We ran HSE on O3 Te1 Zn1 [P2_1/c, No. 14] and found that its calculated band gap Eg is 4.87 eV.

When Ba2 O6 Po1 Zr1 [Fm-3m, No. 225] is calculated with r²SCAN, the calculated band gap Eg is 3.29 eV.

When Lu2O2ICl [P4mm] is calculated with HSE, the calculated band gap Eg is 4.13 eV.

We ran r2SCAN+D4 on Br2 Pt2 Te1 [I-4m2, No. 119] and found that its calculated band gap Eg is 1.19 eV.